DFT results

Compound & Symmetry & System & Theory & Electronic DOS in a window of about ±0.4 eV centered on the Fermi energy [states/eV per atom] \\
\hline
PbGeCSi & P3m1, #156 & Ge-site Sb (SbGe), 11.1% Sb doping & LDA & 0.148 \\